{"compound": "RaSi4O9", "space_group": "P-6c2, no. 188", "method": "DFT (r2SCAN)", "CBM effective mass [m_0]": 0.50}
{"compound": "Sc4Ru2CuAl", "space_group": "R-3m", "method": "DFT (r2SCAN)", "minimum Sc–Cu interatomic distance [Å]": 2.73, "minimum Sc–Ru interatomic distance [Å]": 2.77, "minimum Sc–Al interatomic distance [Å]": 2.84}
{"compound": "Mg4NiIrIn2", "space_group": "P-6m2, no. 187", "method": "DFT (r2SCAN)", "ΔH_f [eV per atom]": -0.3}
{"compound": "K2PbRh2O6", "space_group": "C2/m, no. 12", "method": "DFT (r2SCAN)", "electron density-of-states effective mass [m_0]": 0.85, "300 K effective density of conduction-band states N_C [cm⁻³]": 2e+19, "gap to the next-higher conduction band [eV]": 0.98, "hole effective mass m_h* [m_0]": 4.5, "DOS effective mass m*_DOS (holes) [m_0]": 8.2, "300 K effective density of valence-band states N_V [cm⁻³]": 5.8e+20}
{"compound": "NbZn2", "space_group": "P63/mmc, no. 194", "method": "DFT (r2SCAN)", "mean atoms-in-molecules (AIM) charge on Nb [e]": 0.68, "mean atoms-in-molecules (AIM) charge on Zn [e]": -0.34}
{"compound": "LiBaPaSe3", "space_group": "P21/m, no. 11", "method": "r²SCAN+rVV10", "DOS(E_F) (with SOC) [per eV per atom]": 0.12}
{"compound": "KFe3Cl12", "space_group": "R3c, no. 161", "method": "r²SCAN+U+rVV10", "average volume per atom [Å³/atom]": 32}
{"compound": "Zr2MnRh", "space_group": "P4/mmm, no. 123", "method": "DFT (r2SCAN)", "n(Zr 4d) per atom summed over filled states": 3.1, "Zr 4d-band center vs. E_F (occupied states) [eV]": -2.38, "n(Mn 3d) per atom summed over filled states": 5.7, "Mn 3d-band center vs. E_F (occupied states) [eV]": -2.35, "n(Rh 4d) per atom summed over filled states": 8.3, "Rh 4d-band center vs. E_F (occupied states) [eV]": -3.20}